First-principles data

SeSr2Te [P4/mmm] by HSE → calculated smallest direct gap 2.704 eV
Al2Ga3InP6 [C222] by r²SCAN → volume 21.2 Å³ per atom
C2Ga2NbZr3 [P3m1] by PET-OMat-S (machine-learned potential) (remark: without LO-TO splitting) → highest zone-center phonon frequency 592 cm⁻¹
AsBa2S6Sc [Fm-3m] by SCAN (remark: doubtful: it includes the strain energy of another functional's geometry) → formation energy -1.42 eV per atom
PbZnO2 [Pnma], at 8 GPa by HSE → calculated smallest direct gap 2.802 eV
CsIF6 [R-3m] by DD-RSH-CAM → calculated smallest direct gap 7.994 eV
Ge3Pb4Si [R3m] by HISS → calculated band gap 0.00 eV
AlInNi2Pt2Ti2 [P-4m2] by r²SCAN (remark: without LO-TO splitting) → highest zone-center phonon frequency 326 cm⁻¹
AsPtZn [F-43m] by HSE → lowest optical phonon at the zone centre (negative if imaginary) 136.7 cm⁻¹
AgAl2S3I [Cm] by HSE → calculated smallest direct gap 2.945 eV
A15 Nb3Sn [Pm-3n], +0.8% uniaxial strain along [001] by r²SCAN → density 8.845 g/cm³, mean distance to the nearest neighbour 2.702 Å, shortest distance from Nb to its first shell of neighbours 2.586 Å, longest distance from Nb to its first shell of neighbours 3.284 Å, mean transverse strain -0.399 % [measured: unstrained Nb3Sn (Cr3Si type, Pm-3n): density 8.92 g/cm³ (from X-ray cell, X-ray density)]
F6HfSn [Fm-3m] by DSH → calculated band gap 8.17 eV
AgAsO3 [C2/m] by mBJ → calculated band gap 1.90 eV
Cd3Hg2S3Te2 [R3m] by PET-OMat-S (machine-learned potential) → formation energy -0.36 eV per atom
CdHgS2 [P-4m2] by Stillinger-Weber (force field) → volume 25.0 Å³ per atom
Al3HfNiRh2Ti2 [Amm2] by r²SCAN-L → formation energy -0.73 eV per atom
IrNi2Ru3 [P3m1] by HSE (remark: without LO-TO splitting) → highest zone-center phonon frequency 276 cm⁻¹
Ge9Pb [I-4m2] by HSE → calculated band gap 0.00 eV
GeNbSiV [Pmm2] by HSE03 → lowest optical phonon at the zone centre (negative if imaginary) 152.1 cm⁻¹
CdPbAsSb [Cc] by r²SCAN (remark: without LO-TO splitting) → highest zone-center phonon frequency 193 cm⁻¹
NaLiTe [F-43m] by GGA-PBEsol → mean electron effective mass 0.23 electron masses
Rh3Ru [Pm-3m] by HISS → density of states within about 0.2 eV of the Fermi level 0.779 states/eV per atom, mean Fermi velocity 7.057 10⁵ m/s
alpha-zirconium by r²SCAN → resistivity at 300 K 42.0 μΩ cm [measured: resistivity 42.4 μΩ cm (hcp)]
CdLi2SiTe4 [I-42m] by PET-OMAD-S+D3(BJ) (machine-learned potential) → formation energy -0.42 eV per atom
PbGe2SSeTe [I4mm] by PET-MAD-S 1.6 (machine-learned potential) → volume 26.1 Å³ per atom
AgCa3Sr [Pm-3m] by PET-OMAD-S (machine-learned potential) → bulk modulus 23 GPa
CdClO2Sb [P2_1/m] by SevenNet-0+D3(BJ) (machine-learned potential) → volume 18.2 Å³ per atom
Ag2AlAu2 [C2/m] by HSE → calculated band gap 0.00 eV
I6Si2V [C2/m] by LDA → net magnetic moment 0.33 μB per atom
MgZn3Te4 [P-4m2] by AM05 (remark: doubtful: it includes the strain energy of another functional's geometry) → formation energy -0.50 eV per atom
CaCd2Ag2 [I4/mmm] by HSEsol+SOC → density of states within about 0.2 eV of the Fermi level 0.400 states/eV per atom
Au3Cd2 [I4/mmm], lattice parameters set to Au3Ag2 values by PET-OMAD-S (machine-learned potential) (remark: without LO-TO splitting) → highest zone-center phonon frequency 162 cm⁻¹